DFT results

At the r²SCAN level, the (101̄) surface of Nd2 O7 Si2 (P2₁/c, monoclinic) shows an energy of adsorption of H₂O of -1.12 eV. At the r²SCAN level, the (0001) surface of Ba3V2O8 (R-3m) shows an energy of adsorption of H₂O of -0.92 eV.